{"compound": "Pb4Se3S", "space_group": "No. 221", "method": "WC", "calculated energy band gap [eV]": 0.23}
{"compound": "Ti2HfCN2", "space_group": "No. 164", "system": "Zr-for-Ti substitution, 1-in-8 replacement", "method": "r²SCAN", "N(E) within ~0.4 eV of E_F [states/eV per atom]": 0.314}
{"compound": "Cd2HgZn2Se3S2", "space_group": "No. 8", "method": "Stillinger-Weber (force field)", "volume per atom [Å³ per atom]": 24.5}
{"compound": "GaAs", "system": "(110) film, about 10 Å thick", "method": "r²SCAN", "calculated energy band gap [eV]": 1.13}
{"compound": "BiSbTe3", "space_group": "R-3m", "system": "sheet, 3 layers", "method": "r2SCAN+D4", "calculated direct gap E_g,dir [eV]": 0.624}
{"compound": "ScPb2TaO6", "space_group": "Amm2", "system": "In substituting for Pb, 1 in 6", "method": "GGA-PBE", "largest on-site spin moment [Bohr magnetons]": 0.151}
{"compound": "AlWMo", "space_group": "I4mm", "system": "(100) surface, 4.8 Å film", "method": "GGA-PBEsol", "work function φ [eV]": 4.05}
{"compound": "GeCu2O4", "space_group": "No. 121", "method": "GGA-PBE", "elastic stiffness coefficient c33 [GPa]": 65.70, "elastic stiffness coefficient c44 [GPa]": 24.67}
{"compound": "NbWAl10", "space_group": "No. 149", "system": "neutral Nb antisite on the Al site (site 1 of 5), 36 atoms/cell", "method": "LDA", "N(E) within ~0.4 eV of E_F [states/eV per atom]": 0.255}
{"compound": "CoAgCu2", "space_group": "No. 187", "method": "EAM (force field)", "G_VRH [GPa]": 30.90, "Young's modulus (Voigt–Reuss–Hill average) [GPa]": 85.43, "elastic stiffness coefficient c11 [GPa]": 165.7, "elastic stiffness coefficient c12 [GPa]": 112.1, "elastic stiffness coefficient c13 [GPa]": 84.84, "elastic stiffness coefficient c33 [GPa]": 194.6}
{"compound": "Zr2Si3Ge5", "space_group": "I-4m2", "method": "MACE-MPA-0 (machine-learned potential)", "remark": "doubtful: it relaxed to a cell whose proportions differ from the given one's by over 8%", "formation energy per atom [eV/atom]": 0.21}
{"compound": "β-LiPb", "space_group": "Pm-3m", "system": "(110) surface, 9.9 Å film", "method": "revPBE", "N(E) within ~0.2 eV of E_F [states/eV per atom]": 0.488}
{"compound": "Mg3MnTe4", "space_group": "No. 115", "system": "neutral vacant Te site (next to 4 Mg), 32 atoms/cell", "method": "GGA-PBE", "total spin moment per cell [Bohr magnetons]": 0.003, "largest on-site spin moment [Bohr magnetons]": 4.191}
{"compound": "LaThZn", "space_group": "No. 46", "method": "WC", "remark": "doubtful: it includes the strain energy of another functional's geometry", "energy of mixing ΔE_mix (reference states: Th2Zn and La2Zn, both in space group I4/mcm) [meV/atom]": 37.68}
{"compound": "ScPO4", "space_group": "No. 82", "system": "Pb-for-Sc substitution, 1-in-4 replacement", "method": "revPBE", "total spin moment per cell [Bohr magnetons]": 1, "largest on-site spin moment [Bohr magnetons]": 0.149}
{"compound": "HfTiZr2O8", "space_group": "No. 121", "system": "vanadium-for-Hf substitution, 1-in-5 replacement", "method": "r²SCAN", "remark": "doubtful", "substitutional energy [eV]": 5.06}
{"compound": "clausthalite (PbSe)", "system": "(110)-oriented surface, 11.0-Å-thick slab", "method": "GGA-PBE", "E_vac − E_CBM [eV]": 4.33, "expt.": "PbSe (Fm-3m): electron affinity 4.2 eV"}
{"compound": "Sc5InN6", "space_group": "No. 65", "method": "MACE-MPA-0 (machine-learned potential)", "lowest optical-branch frequency at the BZ center (negative for an imaginary mode) [cm-1]": 152.3}
{"compound": "NiFe", "space_group": "No. 166", "system": "(10-11)-oriented surface, 6.4-Å-thick slab", "method": "SevenNet-l3i5 (machine-learned potential)", "surface energy γ [J/m2]": 1.74}
{"compound": "Pb2SSe", "space_group": "No. 156", "system": "(11-20)-oriented surface, 5.0-Å-thick slab", "method": "GGA-PBE", "ionization potential [eV]": 4.53}
{"compound": "TaMoN2", "system": "(10-10)-oriented slab, approximately 8 Å thick, with As on the outermost N sites", "method": "r²SCAN", "work function φ [eV]": 4.92}
{"compound": "Cu2SnBi", "space_group": "No. 187", "method": "PET-OMat-S (machine-learned potential)", "elastic stiffness coefficient c44 [GPa]": 35.12, "ν_H": 0.331, "longitudinal acoustic velocity (polycrystalline average) [km/s]": 3.463, "transverse elastic wave velocity in the polycrystal [km/s]": 1.741, "Debye temperature from elastic constants [K]": 212.1}
{"compound": "In2SeS", "space_group": "No. 160", "system": "two-dimensional structure, 1-layer-thick film", "method": "HSE06@PBE", "calculated energy band gap [eV]": 2.45}
{"compound": "L12 Fe3Pd", "space_group": "No. 221", "system": "(111)-oriented surface, 4.2-Å-thick slab", "method": "vdW-DF", "remark": "doubtful: it includes the strain energy of another functional's geometry", "surface energy γ [J/m2]": 1.78}
{"compound": "Sb2STe2", "space_group": "No. 160", "system": "two-dimensional structure, 2 monolayers", "method": "HSE06@PBE", "remark": "doubtful", "E_vac − E_CBM [eV]": 5.16}
{"compound": "MgZn5O6", "space_group": "No. 157", "system": "(10-10)-oriented surface, 9.7-Å-thick slab", "method": "GGA-PBEsol", "calculated energy band gap [eV]": 1.57}
{"compound": "SnGe3Se8", "space_group": "No. 81", "system": "Bi-for-Ge substitution (site 1 of 2), 1-in-6 replacement", "method": "PW91", "calculated occupied-unoccupied gap [eV]": 0.000}
{"compound": "cubic Na2S", "system": "(111)-oriented surface, 11.3-Å-thick slab", "method": "GGA-PBE", "E_vac − E_CBM [eV]": 1.58}
{"compound": "zinc-blende GaSb", "space_group": "F-43m", "system": "Cd substituting for Ga, 12.5% Cd", "method": "HSE06", "remark": "doubtful", "total spin moment per cell [Bohr magnetons]": 0.250, "largest on-site spin moment [Bohr magnetons]": 0.028}
{"compound": "2H-MoTe2", "space_group": "No. 194", "system": "two-dimensional structure, 3 monolayers", "method": "r²SCAN", "remark": "doubtful", "directional harmonic mean hole mass ⟨1/m_h*⟩⁻¹ [m_0]": 1.776}
{"compound": "GaAlSeS", "space_group": "P3m1", "system": "Ge substituting for Ga (next to 1 Ga and 3 S), 1 in 8", "method": "LDA", "remark": "doubtful: the moment doesn't fit the electron count, so bands are partly filled on this k-mesh", "total spin moment per cell [Bohr magnetons]": 0.560, "largest on-site spin moment [Bohr magnetons]": 0.129}
{"compound": "ZrTi3N4Cl4", "space_group": "Cmm2", "system": "sheet, 2 layers", "method": "PBE+D3(BJ)", "energy of cleavage [J/m2]": 0.28}